Calculated properties

* RuO4 on the 2×1 Si(100) surface, each dimer half OH- and half H-terminated, with the OH ends all on one side of the row, coverage 0.85 per nm², reacted: split into RuO2 (on Si) and 2 × O (on Si), 2 Ru-O bonds opened: r²SCAN+rVV10 (remark: not checked against measurements; other products may be lower) reaction energy for chemisorption from the gas, with reaction at the surface (negative = exothermic) -7.89 eV
* EtSH adsorbed on dried amorphous SiO2, with strained, exposed Si and 1.4 free OH per nm², coverage 0.69 per nm², reacted: split into C2H5S (on Si) and H (on O), 1 S-H bond opened: rev-vdW-DF2//r²SCAN+rVV10 (remark: the same calculation in r2SCAN+rVV10 missed its lab check; one small patch, and a learned potential made the glass; the surface is metastable, as it has a lower form; other products may be lower) reaction energy for chemisorption from the gas, with reaction at the surface (negative = exothermic) -1.05 eV